LuGaO3 [P6_3cm, no. 185], (11-20) surface by r2SCAN → surface energy per unit area 1.03 J/m^2
LaPtSi2 [Cmcm, no. 63], (111) surface by r2SCAN → surface energy per unit area 1.31 J/m^2